Simulation summary

Calculations on TaAg3SSe3 (R3m, No. 160) with r²SCAN yield a bulk modulus of 22 GPa.
Calculations on copper incorporated on the silver sublattice (Cu_Ag) in In2AgNb (P4/mmm, No. 123) (on 1 of 8 sublattice sites) with N12 yield a density of states within about 0.4 eV of the Fermi level of 0.402 states/eV per atom.
Calculations on a neutral missing hafnium atom (V_Hf) in ZrHfGe2 (R-3m, No. 166) (52-atom simulation cell) with HSE03 yield a density of states within about 0.4 eV of the Fermi level of 0.279 states/eV per atom.
With PBEsol, we obtain for CoRuTa (P6_3/mmc, No. 194) a lattice constant a of 4.210 Å, a lattice constant c of 5.254 Å, a density of 14.04 g/cm³, a mean distance to the nearest neighbour of 2.496 Å and a shortest distance between two atoms of 2.431 Å.
With HSE06, we obtain for the (100) face of Co2Ge3O8 (C2/m, No. 12) (14.3 Å thick film) a magnetic moment of 0.46 μB/atom.
Calculations on the (100) face of Ag3Pt (I4/mmm, No. 139) (6.1 Å thick film) with r²SCAN yield a mean distance to the nearest neighbour of 2.808 Å, a distance between the film's outermost nuclei of 4.116 Å and a shortest distance between two atoms of 2.792 Å.
Calculations on the (110) face of BiNa2Rb (Fm-3m, No. 225) (8.5 Å thick film) with HSE06 yield a surface energy of 0.34 J/m2.
With PBEsol, we obtain for Ga2PSb (C2/m, No. 12) a volume of 19.7 Å³/atom.
With PBEsol, we obtain for Sn2Si7C (R3m, No. 160) an elastic constant C33 of 186.6 GPa, an elastic constant C44 of 41.10 GPa, a Poisson's ratio (Hill average) of 0.264, a Vickers hardness (empirical estimate) of 7.310 GPa, a longitudinal speed of sound in a polycrystal of 6.445 km/s and a transverse speed of sound in a polycrystal of 3.651 km/s.
Calculations on tin incorporated on the aluminum sublattice (Sn_Al) in AlFe2Mn (I4/mmm, No. 139) (on 1 of 8 sublattice sites) with optPBE-vdW (remark: doubtful: it includes the strain energy of another functional's geometry) yield a substitution energy of 1.69 eV.
Calculations on a neutral missing indium atom (V_In) (site 1 of 6) in AlIn6P5Sb2 (P1, No. 1) (28-atom supercell, referenced to the pure elements) with MS0 (remark: doubtful: it includes the strain energy of another functional's geometry) yield a formation energy of 2.78 eV.
With r2SCAN+SOC, we obtain for the (010) face of Au4Pd3 (Immm, No. 71) (5.9 Å thick film) (remark: doubtful: it includes the strain energy of another functional's geometry) a surface energy of 1.53 J/m2.
Calculations on MoV2HfO10 (Pmn2_1, No. 31) with HSE06 yield a calculated widest gap near the Fermi level of 3.498 eV and a calculated gap between filled and empty levels of 3.498 eV.
With r²SCAN, we obtain for a neutral missing iron atom (V_Fe) (site 2 of 4) in Fe15Mn (Pm-3m, No. 221) (32-atom simulation cell) a mean outward shift of the defect site's first shell of neighbours of -0.148 Å and a largest shift of a host atom of 0.148 Å.
Calculations on YLa2Mg (I-4m2, No. 119) with PBEsol yield a density of states within about 0.2 eV of the Fermi level of 1.418 states/eV per atom, a mean Fermi velocity of 2.739 10⁵ m/s, a shear modulus (Hill average) of 18.48 GPa, a Young's modulus (Hill average) of 47.04 GPa, an elastic constant C11 of 47.49 GPa and an elastic constant C12 of 31.98 GPa.
Calculations on the (100) surface of K2CuNbSe4 (Fddd) (4.3 Å film) with HISS (remark: doubtful: a missing or small moment may come from starting with too little spin, or none) yield a work function of 3.54 eV.